First-principles data

## wurtzite AlN [P63mc, #186], Y_Al-Y_Al pair, charge -1, spin 1/2, about Cs symmetry, nucleus: N with 3 Al at 1.82 to 1.86 Å and 1 Y at 2.17 Å, 2.17 Å from the atom with the most spin, mean of 2 alike
HSE results
principal ¹⁴N hyperfine value (smallest in size): 12.1 MHz
principal ¹⁴N hyperfine value (middle in size): 12.5 MHz
principal ¹⁴N hyperfine value (largest in size): 15.3 MHz
core-polarization part of the isotropic ¹⁴N hyperfine coupling: -0.46 MHz

## wurtzite GaN [P63mc], Fe on Ga's site next to Sn on Ga's site, charge +1, spin 5/2, about Cs symmetry, nucleus: N with 3 Ga at 1.95 Å and 1 Fe at 1.96 Å, 1.96 Å from the atom with the most spin, mean of 2 alike
HSE results
principal ¹⁴N hyperfine value (smallest in size): 3.65 MHz
principal ¹⁴N hyperfine value (middle in size): 3.86 MHz
principal ¹⁴N hyperfine value (largest in size): 6.70 MHz
core-polarization part of the isotropic ¹⁴N hyperfine coupling: -1.57 MHz